Simulation summary

ordered W₀.₅Mo₀.₅Si₂ [#12], (100) slab, film 15.7 angstroms in thickness / DFT (PBE) / surface energy 2.41 J/m2